First-principles data

Task: estimate the AM05 result for Si2GeC2 [Cm, no. 8] (remark: doubtful: it includes the strain energy of another functional's geometry).
Answer: formation energy referenced to the Imm2 phases of Ge3C2 and Si3C2 -34.17 meV per atom